Simulation summary

Formula & Space group & Functional & Remark & Result \\
\hline
thortveitite-type Ge2O7Sc2 & C2/m, No. 12 & DFT-r2SCAN & doubtful & hole mass (harmonic mean over directions) 3.939 m_e \\
Cu4Al3 & Immm & DFT-HSE06 & doubtful: it relaxed to a cell whose proportions differ from the given one's by over 8% & volume 13 Å³/atom \\